Simulation summary

Measurements on Ga2O3 (C2/m) find a = 4.982, c = 13.433 Å (298 K, on the paper's own axes). Measurements on unstrained Ga2O3 (beta, C2/m) find a density of 5.88 g/cm³. monoclinic gallium oxide ((100)-plane biaxial strain: -2%) was studied in PBEsol, where its unit-cell edge length a equals 12.54 Å, its b-axis length equals 2.989 Å, its unit-cell parameter c equals 5.697 Å, its crystal density equals 5.976 g/cm3, its mean NN distance equals 1.857 Å and its shortest center-to-vertex distance in the Ga coordination polyhedron equals 1.830 Å.